Calculated properties

r²SCAN predicts that an O atom (bonded to 1 In and 3 Zn; 3.39 Å from the defect) at interstitial H (charge +1; as a hydroxyl; nearest metals In at 2.5 Å, Zn at 2.5 Å, Zn at 2.5 Å, Ga at 2.7 Å and Ga at 3.0 Å) in amorphous In-Ga-Zn-O (In:Ga:Zn = 3:1:2) (remark: such values missed their lab check; a learned potential made the glass) has a quadrupole coupling C_Q of ¹⁷O of 2.61 MHz and a field-gradient asymmetry η of 0.50.
HSE06 on r2SCAN geometries predicts that an O atom (bonded to 2 In and 1 Ga; 3.15 Å from the defect) at an O vacancy (charge 0; the missing O was bonded to 2 In and 1 Zn; nearest metals In at 1.8 Å, In at 1.9 Å, Zn at 2.0 Å, Ga at 3.0 Å and Zn at 3.4 Å) in a-InGaZnO₄ model prepared by cooling at 3 K/ps (remark: such values missed their lab check; a learned potential made the glass) has a quadrupole coupling C_Q of ¹⁷O of 5.32 MHz.
LAK on r2SCAN geometries gives an O atom (bonded to 1 In and 3 Zn at 1.94 to 2.09 Å) in amorphous In-Ga-Zn-O (In:Ga:Zn = 1:3:6) (melt-quench model no. 3, without defects) (remark: such values missed their lab check; a learned potential made the glass) a quadrupole coupling C_Q of ¹⁷O of 2.06 MHz.
r²SCAN predicts that an O atom (bonded to 1 In, 1 Ga and 2 Zn; 3.36 Å from the defect) at an O vacancy (charge +2; the missing O was bonded to 1 Ga and 2 Zn; nearest metals Zn at 2.4 Å, Zn at 2.5 Å, Ga at 3.0 Å, Zn at 3.6 Å and Zn at 3.6 Å) in amorphous In-Ga-Zn-O (In:Ga:Zn = 1:1:2) (remark: such values missed their lab check; a learned potential made the glass) has a quadrupole coupling C_Q of ¹⁷O of -3.25 MHz and a field-gradient asymmetry η of 0.77.
r²SCAN predicts that an O atom (bonded to 2 In, 1 Ga and 1 Zn; 2.52 Å from the defect) at an O vacancy holding one H (charge -1; as H on metal; the missing O was bonded to 2 In, 1 Ga and 1 Zn; nearest metals Zn at 1.8 Å, In at 1.8 Å, Zn at 2.5 Å, In at 2.7 Å and In at 3.5 Å) in amorphous In-Ga-Zn-O (In:Ga:Zn = 4:1:1) (remark: such values missed their lab check; a learned potential made the glass; it may ionize in a larger cell; metals trap two of the electrons, and in HSE06 such forms are almost never as stable as charge +1; the sign means little, as η is near 1) has a quadrupole coupling C_Q of ¹⁷O of 2.86 MHz and a field-gradient asymmetry η of 0.92.
r2SCAN with semicore states gives an O atom (bonded to 4 In at 2.08 to 2.53 Å) in amorphous In-Ga-Zn oxide (In:Ga:Zn = 5:1:3) (defect-free, quenched sample 2) (remark: such values missed their lab check; a learned potential made the glass; the sign means little, as η is near 1) a quadrupole coupling C_Q of ¹⁷O of 2.85 MHz.
LAK on r2SCAN geometries predicts that an O atom (bonded to 3 Ga; 2.84 Å from the defect) at an O vacancy (charge 0; the missing O was bonded to 1 In and 2 Ga; nearest metals Ga at 1.6 Å, Ga at 1.7 Å, In at 2.0 Å, Ga at 3.0 Å and Ga at 3.3 Å) in amorphous In-Ga-Zn-O (In:Ga:Zn = 1:4:1) (remark: such values missed their lab check; a learned potential made the glass) has a quadrupole coupling C_Q of ¹⁷O of 4.66 MHz.
r²SCAN predicts that an O atom (bonded to 3 In and 1 Ga; 3.05 Å from the defect) at an O vacancy holding one H (charge +1; as H on metal; the missing O was bonded to 3 In; nearest metals In at 2.0 Å, In at 2.2 Å, In at 2.2 Å, Ga at 3.0 Å and Zn at 3.1 Å) in amorphous In-Ga-Zn-O (In:Ga:Zn = 4:2:3) (remark: such values missed their lab check; a learned potential made the glass) has a quadrupole coupling C_Q of ¹⁷O of 2.75 MHz and a field-gradient asymmetry η of 0.87.
LAK on r2SCAN geometries predicts that an O atom (bonded to 2 In, 1 Ga and 1 Zn; 3.94 Å from the defect) at an O vacancy holding one H (charge -1; as H on metal; the missing O was bonded to 1 In and 3 Zn; nearest metals Zn at 1.6 Å, Zn at 1.8 Å, In at 2.0 Å, Zn at 2.2 Å and Zn at 3.1 Å) in amorphous In-Ga-Zn-O (In:Ga:Zn = 5:1:6) (remark: such values missed their lab check; a learned potential made the glass; it may ionize in a larger cell; metals trap two of the electrons, and in HSE06 such forms are almost never as stable as charge +1) has a quadrupole coupling C_Q of ¹⁷O of 3.23 MHz.
LAK on r2SCAN geometries gives an O atom (bonded to 1 In and 3 Zn; 3.00 Å from the defect) at an O vacancy holding two H (charge 0; as two H on metals; the missing O was bonded to 1 Ga and 2 Zn; nearest metals Zn at 1.8 Å, Zn at 1.9 Å, Ga at 2.4 Å, Zn at 3.3 Å and Ga at 3.3 Å) in amorphous In-Ga-Zn oxide (In:Ga:Zn = 1:1:4) (remark: such values missed their lab check; a learned potential made the glass) a quadrupole coupling C_Q of ¹⁷O of 1.52 MHz.
HSE06 on r2SCAN geometries gives an O atom (bonded to 2 Ga; 3.73 Å from the defect) at an O vacancy holding one H (charge +1; as H on metal; the missing O was bonded to 2 In, 1 Ga and 1 Zn; nearest metals Ga at 1.9 Å, Zn at 2.5 Å, In at 2.7 Å, In at 3.1 Å and In at 3.6 Å) in amorphous In-Ga-Zn-O (In:Ga:Zn = 3:2:1) (remark: such values missed their lab check; a learned potential made the glass) a quadrupole coupling C_Q of ¹⁷O of 5.66 MHz.
HSE06 on r2SCAN geometries predicts that an O atom (bonded to 2 In and 1 Zn; 3.76 Å from the defect) at interstitial H (charge -1; as a hydroxyl; nearest metals Ga at 2.3 Å, Zn at 2.5 Å, In at 2.7 Å, In at 2.8 Å and Zn at 2.8 Å) in amorphous In-Ga-Zn oxide (In:Ga:Zn = 2:1:1) (remark: such values missed their lab check; a learned potential made the glass; it may ionize in a larger cell; metals trap two of the electrons, and in HSE06 such forms are almost never as stable as charge +1; includes a lasting rearrangement of the glass) has a quadrupole coupling C_Q of ¹⁷O of 5.76 MHz.
r²SCAN gives an O atom (bonded to 2 In and 2 Ga; 3.04 Å from the defect) at interstitial H (charge +1; as a hydroxyl; nearest metals In at 2.6 Å, Zn at 2.7 Å, In at 2.7 Å, Ga at 2.7 Å and In at 2.8 Å) in amorphous In-Ga-Zn-O (In:Ga:Zn = 3:1:1) (remark: such values missed their lab check; a learned potential made the glass) a quadrupole coupling C_Q of ¹⁷O of -2.26 MHz and a field-gradient asymmetry η of 0.52.
LAK on r2SCAN geometries gives an O atom (of a hydroxyl; neighbours In at 2.12 Å (which has 6 O), In at 2.27 Å (5 O), In at 2.31 Å (6 O); H at 1.002 Å; 1.0 Å from the defect) at interstitial H (charge +1; as a hydroxyl; nearest metals In at 2.7 Å, In at 2.7 Å, In at 2.8 Å, In at 2.8 Å and In at 2.9 Å) in amorphous In-Ga-Zn oxide (In:Ga:Zn = 10:1:1) (remark: such values missed their lab check; a learned potential made the glass) a quadrupole coupling C_Q of ¹⁷O of -4.17 MHz and a field-gradient asymmetry η of 0.23.
HSE06 on r2SCAN geometries predicts that an O atom (bonded to 3 Ga; 3.08 Å from the defect) at an O vacancy holding one H (charge +1; as H on metal; the missing O was bonded to 3 Ga; nearest metals Ga at 1.8 Å, Ga at 2.2 Å, Ga at 2.4 Å, Ga at 3.3 Å and Ga at 3.5 Å) in a-Ga-Zn-O (cation ratio Ga:Zn = 5:1) (remark: such values missed their lab check; a learned potential made the glass) has a quadrupole coupling C_Q of ¹⁷O of 6.54 MHz.
r²SCAN predicts that an O atom (bonded to 1 In, 1 Ga and 1 Zn; to 2 In, 1 Ga and 1 Zn without the defect; 3.03 Å from the defect) at interstitial H (charge -1; as a hydroxyl; nearest metals Zn at 2.3 Å, Zn at 2.4 Å, Ga at 2.7 Å, Zn at 2.7 Å and Ga at 2.7 Å) in amorphous In-Ga-Zn-O (In:Ga:Zn = 2:2:1) (remark: such values missed their lab check; a learned potential made the glass; the structure isn't a minimum in HSE06; metals trap two of the electrons, and in HSE06 such forms are almost never as stable as charge +1) has a quadrupole coupling C_Q of ¹⁷O of 4.22 MHz and a field-gradient asymmetry η of 0.75.
r²SCAN gives an O atom (bonded to 1 In and 2 Ga; 2.96 Å from the defect) at an O vacancy (charge 0; the missing O was bonded to 1 In, 1 Ga and 1 Zn; nearest metals Ga at 1.6 Å, Zn at 1.6 Å, In at 2.0 Å, In at 3.5 Å and Ga at 3.6 Å) in amorphous In-Ga-Zn-O (In:Ga:Zn = 2:1:2) (remark: such values missed their lab check; a learned potential made the glass) a quadrupole coupling C_Q of ¹⁷O of -3.51 MHz and a field-gradient asymmetry η of 0.55.
r²SCAN gives an O atom (bonded to 3 In at 2.09 to 2.16 Å) in a-In-Zn-O (cation ratio In:Zn = 5:1) (melt-quench model no. 2, without defects) (remark: such values missed their lab check; a learned potential made the glass) a quadrupole coupling C_Q of ¹⁷O of -1.87 MHz and a field-gradient asymmetry η of 0.84.
HSE06 on r2SCAN geometries predicts that an O atom (bonded to 2 In and 2 Zn; to 1 In and 2 Zn without the defect; 3.90 Å from the defect) at an O vacancy holding two H (charge 0; as two H on metals; the missing O was bonded to 4 In; nearest metals In at 2.1 Å, In at 2.1 Å, In at 2.3 Å, In at 2.5 Å and In at 3.5 Å) in a-In-Zn-O (cation ratio In:Zn = 1:1) (remark: such values missed their lab check; a learned potential made the glass; includes a lasting rearrangement of the glass) has a quadrupole coupling C_Q of ¹⁷O of 2.71 MHz.